Computed values

| compound | space group | system | functional | remark | result |
|---|---|---|---|---|---|
| UTcC$_{2}$ | Pnma | - | BEEF-vdW | - | near-Fermi-level density of states (DOS, window half-width ≈ 0.4 eV) 1.312 states/eV per atom |
| PuRh2 | Fd-3m | neutral Rh vacancy, 24-atom cell | PBEsol | - | near-Fermi-level density of states (DOS, window half-width ≈ 0.4 eV) 2.264 states/eV per atom; spin polarisation near the Fermi level 75.29 %; total spin moment m$_{s}$ of the cell 38.47 μ_B; maximum local spin moment 4.776 μ_B |
| Y8SbB18 | C2/m | close pair | PBEsol | - | near-Fermi-level density of states (DOS, window half-width ≈ 0.4 eV) 0.269 states/eV per atom |
| Hf$_{2}$ZrCo | Cmc2$_{1}$ | - | HSE12s | - | near-Fermi-level density of states (DOS, window half-width ≈ 0.4 eV) 0.853 states/eV per atom; energy relative to the composition-weighted average of Zr$_{3}$Co and Hf$_{3}$Co in their Cmcm forms -3.092 meV per atom |
| Hf$_{5}$ZrTi$_{2}$N$_{4}$ | P1 | neutral V$_{\mathrm{Ti}}$, supercell size: 36 atoms | r²SCAN | - | near-Fermi-level density of states (DOS, window half-width ≈ 0.4 eV) 0.474 states/eV per atom |
| RhAg7 | Fm-3m | neutral Ag vacancy (next to 12 Ag), 32-atom cell | optB88-vdW | - | near-Fermi-level density of states (DOS, window half-width ≈ 0.4 eV) 0.478 states/eV per atom |
| BaAgAl$_{3}$ | I4mm | neutral V$_{\mathrm{Ba}}$, supercell size: 25 atoms | v2-sregTM | - | near-Fermi-level density of states (DOS, window half-width ≈ 0.4 eV) 0.462 states/eV per atom |
| UScS$_{3}$ | Cmcm | Cd$_{\mathrm{Sc}}$, substituted fraction x = 1/6 | r²SCAN | - | near-Fermi-level density of states (DOS, window half-width ≈ 0.4 eV) 0.544 states/eV per atom; spin polarisation near the Fermi level 91.97 %; total spin moment m$_{s}$ of the cell 16.85 μ_B; maximum local spin moment 2.458 μ_B |
| Ti4Mo3Al9 | P4/mmm | W substituting for Ti (site 2 of 3), 1 in 8 | HSE06 | - | near-Fermi-level density of states (DOS, window half-width ≈ 0.4 eV) 0.405 states/eV per atom |
| palladium silicide | Fm-3m | - | optB88-vdW | - | near-Fermi-level density of states (DOS, window half-width ≈ 0.4 eV) 0.459 states/eV per atom |
| ordered PdIn$_{0.75}$Al$_{0.25}$ | P4/mmm | neutral Pd$_{\mathrm{In}}$ (next to 1 Al, 5 In and 8 Pd), supercell size: 32 atoms | WC | - | near-Fermi-level density of states (DOS, window half-width ≈ 0.4 eV) 0.370 states/eV per atom |
| ordered WGe$_{0.5}$Si$_{1.5}$ | P2$_{1}$/m | - | PBEsol | - | near-Fermi-level density of states (DOS, window half-width ≈ 0.4 eV) 0.159 states/eV per atom |
| RuI3 | P63/mcm | Fe substituting for Ru, 1 in 6 | GAM | - | near-Fermi-level density of states (DOS, window half-width ≈ 0.4 eV) 1.003 states/eV per atom; spin polarisation near the Fermi level -4.80 %; total spin moment m$_{s}$ of the cell 4.862 μ_B; maximum local spin moment 3.474 μ_B |
| Si$_{5}$C | Cmc2$_{1}$ | neutral V$_{\mathrm{Si}}$ (site 5 of 5), supercell size: 60 atoms | LDA | - | near-Fermi-level density of states (DOS, window half-width ≈ 0.4 eV) 0.082 states/eV per atom |
| BaAg2Sn2 | I4/mmm | La substituting for Ba, 1 in 5 | rev-vdW-DF2 | - | near-Fermi-level density of states (DOS, window half-width ≈ 0.4 eV) 0.384 states/eV per atom |
| Zr$_{5}$Ga$_{2}$C$_{3}$ | C2/m | Ta$_{\mathrm{Zr}}$ (site 1 of 3), substituted fraction x = 1/15 | SG4 | - | near-Fermi-level density of states (DOS, window half-width ≈ 0.4 eV) 0.330 states/eV per atom |
| La$_{2}$InSi$_{2}$ | P4/mbm | neutral V$_{\mathrm{Si}}$, supercell size: 30 atoms | HSE06 | - | near-Fermi-level density of states (DOS, window half-width ≈ 0.4 eV) 0.373 states/eV per atom |
| Hf5Co2Pt | Fmmm | Pd substituting for Pt, 1 in 4 | BEEF-vdW | - | near-Fermi-level density of states (DOS, window half-width ≈ 0.4 eV) 1.088 states/eV per atom |
| cadmium(II) oxide | Fm-3m | F$_{\mathrm{O}}$, substituted fraction x = 1/16 | PBEsol | - | near-Fermi-level density of states (DOS, window half-width ≈ 0.4 eV) 0.037 states/eV per atom |
| C15 TiCo$_{2}$ | Fd-3m | As$_{\mathrm{Co}}$, substituted fraction x = 1/16 | r²SCAN | - | near-Fermi-level density of states (DOS, window half-width ≈ 0.4 eV) 1.268 states/eV per atom |
| YSc2Al | P4/mmm | - | LDA+SOC | - | near-Fermi-level density of states (DOS, window half-width ≈ 0.4 eV) 1.146 states/eV per atom |
| AgCu$_{2}$Al$_{4}$ | R-3m | - | PBEsol | - | near-Fermi-level density of states (DOS, window half-width ≈ 0.4 eV) 0.292 states/eV per atom |
| Mg$_{4}$IrPtSi$_{2}$ | P-6m2 | neutral V$_{\mathrm{Si}}$ (next to 3 Pt), supercell size: 32 atoms | HSE06 | - | near-Fermi-level density of states (DOS, window half-width ≈ 0.4 eV) 0.225 states/eV per atom |
| CsRb$_{2}$OsO$_{4}$ | I-4m2 | Ir$_{\mathrm{Os}}$, substituted fraction x = 1/4 | r²SCAN | doubtful: two programs disagree under PBEsol | near-Fermi-level density of states (DOS, window half-width ≈ 0.4 eV) 0.316 states/eV per atom; spin polarisation near the Fermi level 95.70 %; total spin moment m$_{s}$ of the cell 5 μ_B; maximum local spin moment 1.019 μ_B |